Simulation summary

Calculations on orthorhombic AlErGeO5 (space group No. 55) with r2SCAN yield a bulk modulus B_0 of 203 GPa.

Calculations on CaAg (space group Pm-3m) with r2SCAN yield a bulk modulus B_0 of 40 GPa.

Calculations on monoclinic Cd2O8Sn3 (space group No. 12) with r2SCAN yield a bulk modulus B_0 of 117 GPa.

Calculations on dolomite-type C2MgO6Sr with r2SCAN+rVV10 yield a bulk modulus B_0 of 93 GPa.

With r2SCAN, we obtain for Tb2Pd5Ge2 (space group C2/m) a bulk modulus B_0 of 119 GPa.

With r2SCAN, we obtain for monoclinic CuPd2Th3 (space group No. 11) a bulk modulus B_0 of 94 GPa.

Calculations on monoclinic Ag3Ba4In (space group No. 6) with r2SCAN yield a bulk modulus B_0 of 23 GPa.

With r2SCAN+rVV10, we obtain for trigonal F3Y (space group No. 165) a bulk modulus B_0 of 142 GPa.